DFT results

According to r²SCAN+rVV10, the reaction O-H* + MoF6 → O-MoF5* + HF at a full inhibitor layer of acetylacetone (enol) (bound by Hacac → C5H7O2* + H*; 0.7 per nm²) on amorphous SiO2 surface bearing 4.1 OH groups per nm² (1.45 nm² periodic slab model) (remark: one patch of a glass that a learned potential made; the slab has a lower form) has a reacting H-F distance at the transition state of 1.49 angstrom, a reacting Mo-O distance at the transition state of 2.02 angstrom, a transition-state O···H separation, minimum of 3 reacting pairs of 1.02 angstrom, a largest of 3 reacting O–H interatomic distances at the saddle point of 1.49 angstrom and a reacting Mo-F distance at the transition state of 2.01 angstrom.
According to r²SCAN+rVV10, the reaction O-H* + MoOF4 → O-MoOF3* + HF at a full inhibitor layer of bis(dimethylamino)dimethylsilane (bound by SiMe2(NMe2)2 + H* → SiC4H12N* + C2H7N; 1.8 per nm²) on amorphous Al2O3 surface bearing 7.2 OH groups per nm² (1.11 nm² periodic slab model) (remark: one patch of a glass that a learned potential made; the slab has a lower form) has a reacting H-F distance at the transition state of 1.20 angstrom, a reacting Mo-O distance at the transition state of 1.92 angstrom, a reacting O-H distance at the transition state of 1.17 angstrom and a reacting Mo-F distance at the transition state of 2.20 angstrom.